{"formula": "gaseous ZrCl4(CO)⁺", "case": "doublet, cation of: carbonyltetrachlorozirconium", "xc": "ωB97X-D3(BJ)", "zero-point energy [eV]": 0.340, "lowest harmonic wavenumber [cm-1]": 42, "highest harmonic wavenumber [cm-1]": 2359}
{"formula": "gaseous CaH", "case": "name: calcium monohydride", "xc": "ωB97X-D3(BJ)", "zero-point energy [eV]": 0.082, "harmonic wavenumber [cm-1]": 1324}
{"formula": "gaseous TiF2(NH2)", "case": "name: amidodifluorotitanium", "xc": "ωB97X-D3(BJ)", "zero-point energy [eV]": 0.788, "lowest harmonic wavenumber [cm-1]": 127, "highest harmonic wavenumber [cm-1]": 3658}
{"formula": "gaseous Ru(CO)4⁺", "case": "doublet, cation of: tetracarbonylruthenium", "xc": "ωB97X-D3(BJ)", "zero-point energy [eV]": 0.910}